First-principles data

a-SiO2 with a surface OH coverage of 4.1 per nm², reaction [C6H5O3P]H* + MoO2Cl2 → [C6H5O3P]MoO2Cl* + HCl at a full inhibitor layer of phenylphosphonic acid (bound by PhPO3H2 + OH* → PC6H6O3* + H2O; 3.4 per nm²), 1.45 nm² cell; r2SCAN+rVV10 (remark: one patch of a glass that a learned potential made; the slab has a lower form); Bader charge of the reacting H atom at the transition state 0.69 e; Bader charge of the reacting Mo atom at the transition state 2.58 e; Bader charge of the reacting Cl atom at the transition state -0.56 e
a-Si3N4 surface bearing 4.3 NH2 groups and 4.3 NH groups per nm², reaction N-H* + HfCp(NMe2)3 → N-Hf(C5H5)(NMe2)2* + HNMe2 (HfCp(NMe2)3 = (cyclopentadienyl)tris(dimethylamido)hafnium), 1.16 nm² cell; r2SCAN+rVV10 (remark: one patch of a glass that a learned potential made; the slab has a lower form); Bader charge of the reacting H atom at the transition state 0.47 e; Bader charge of the reacting Hf atom at the transition state 2.38 e
a-HfO2 with a surface OH coverage of 6.7 per nm², reaction CHO2* + H2O → HCOOH + OH* at a full inhibitor layer of HCOOH (bound by HCOOH + OH* → CHO2* + H2O; 6.7 per nm²), 1.19 nm² cell; r2SCAN+rVV10 (remark: an unconfirmed saddle; one patch of a glass that a learned potential made); Bader charge of the reacting H atom at the transition state 0.64 e
hydroxylated monoclinic ZrO2(-111), with 4.5 bridging OH per nm², reaction O-H* + Zr(NMe2)4 → O-Zr(NMe2)3* + HNMe2 (Zr(NMe2)4 = tetrakis(dimethylamido)zirconium) at a full inhibitor layer of butanethiol (bound by BuSH + OH* → C4H9S* + H2O; 3.0 per nm²), 1.33 nm² cell; r2SCAN+rVV10 (remark: an unconfirmed saddle; other bonds change too); Bader charge of the reacting H atom at the transition state 0.58 e; Bader charge of the reacting Zr atom at the transition state 2.36 e; Bader charge of the reacting N atom at the transition state -1.26 e
amorphous MoO3, OH coverage 4.1 nm⁻² (native MoOx model), reaction O-H* + HfCl4 → O-HfCl3* + HCl at a full inhibitor layer of bis(dimethylamino)dimethylsilane (bound by SiMe2(NMe2)2 + H* → SiC4H12N* + C2H7N; 2.0 per nm²), less one molecule per cell,, 1.46 nm² cell; r2SCAN+rVV10 (remark: an unconfirmed saddle; one patch of a glass that a learned potential made); Bader charge of the reacting H atom at the transition state 0.50 e; Bader charge of the reacting Hf atom at the transition state 2.52 e; Bader charge of the reacting Cl atom at the transition state -0.54 e
wurtzite CoO(0001) with 5.7 bridging OH per nm² (a model of cobalt's native oxide), reaction C6H11O* + H* → C6H12O at a full inhibitor layer of 3-hexyne (bound by hexyne + H* → C6H11*; 2.8 per nm²), 1.40 nm² cell; r2SCAN+rVV10 (remark: the saddle may be that of another motion); Bader charge of the reacting H atom at the transition state 0.61 e; Bader charge of the reacting C atom at the transition state -0.10 e
θ-TaN(0001), with a full layer of NH in the places of the next N, reaction N-H* + Hf(NMe2)4 → N-Hf(NMe2)3* + HNMe2 (Hf(NMe2)4 = tetrakis(dimethylamido)hafnium), 0.89 nm² cell; r2SCAN+rVV10 (remark: crowded by its periodic images; its electronic state is in doubt); Bader charge of the reacting H atom at the transition state 0.48 e; Bader charge of the reacting Hf atom at the transition state 2.49 e
amorphous Si2N2O slab bearing NH2 (1.7 nm⁻²), OH (3.4 nm⁻²) and NH (3.4 nm⁻²), reaction N-H* + Hf(NMe2)4 → N-Hf(NMe2)3* + HNMe2 (Hf(NMe2)4 = tetrakis(dimethylamido)hafnium) at a full inhibitor layer of (dimethylamino)trimethylsilane (bound by SiMe3(NMe2) + H* → SiC3H9* + C2H7N; 2.5 per nm²), less one molecule per cell,, 1.18 nm² cell; r2SCAN+rVV10 (remark: one patch of a glass that a learned potential made; the slab has a lower form); Bader charge of the reacting H atom at the transition state 0.49 e; Bader charge of the reacting Hf atom at the transition state 2.45 e
bare Ru(10-10) slab, reaction [C6H5N]H* + Hf(NMe2)4 → [C6H5N]Hf(NMe2)3* + HNMe2 (Hf(NMe2)4 = tetrakis(dimethylamido)hafnium) at a full inhibitor layer of aniline (bound by aniline → C6H6N* + ½ H2; 3.3 per nm²), 0.92 nm² cell; r2SCAN+rVV10 (remark: r2SCAN+rVV10's magnetism here may be an artefact); Bader charge of the reacting H atom at the transition state 0.47 e; Bader charge of the reacting Hf atom at the transition state 2.44 e
bare Co(0001) slab, reaction [C4H9O3P]H* + MoO2Cl2 → [C4H9O3P]MoOCl2(OH)* at a full inhibitor layer of butylphosphonic acid (bound by BuPO3H2 → PC4H10O3* + ½ H2; 5.4 per nm²), less one molecule per cell,, 1.47 nm² cell; r2SCAN+rVV10; Bader charge of the reacting H atom at the transition state 0.63 e; Bader charge of the reacting Mo atom at the transition state 2.21 e
bare (100) face of TiN, reaction C2H5* → C2H4 + H* at a full inhibitor layer of iodoethane (bound by EtI → C2H5* + I*; 1.7 per nm²), 1.78 nm² cell; r2SCAN+rVV10; Bader charge of the reacting H atom at the transition state -0.40 e
disordered RuO2 layer on Ru(0001), with 3.8 OH per nm² (a model of ruthenium's native oxide), reaction O-H* + Mo(NtBu)2(NMe2)2 → O-Mo(NtBu)2(NMe2)* + HNMe2 (Mo(NtBu)2(NMe2)2 = bis(tert-butylimido)bis(dimethylamido)molybdenum), 1.57 nm² cell; r2SCAN+rVV10 (remark: one patch of a glass that a learned potential made); Bader charge of the reacting H atom at the transition state 0.57 e; Bader charge of the reacting Mo atom at the transition state 2.23 e; Bader charge of the reacting N atom at the transition state -1.15 e
a-Al2O3 with a surface OH coverage of 7.2 per nm², reaction O-H* + MoO2(acac)2 → O-MoO2(acac)* + Hacac (MoO2(acac)2 = bis(acetylacetonato)dioxomolybdenum) at a full inhibitor layer of acetic acid (bound by AcOH + OH* → C2H3O2* + H2O; 5.4 per nm²), 1.11 nm² cell; r2SCAN+rVV10 (remark: one patch of a glass that a learned potential made; the inhibitors move aside, over an unknown barrier; the reference layer relaxed to a lower form; the slab has a lower form); Bader charge of the reacting H atom at the transition state 0.65 e; Bader charge of the reacting Mo atom at the transition state 2.75 e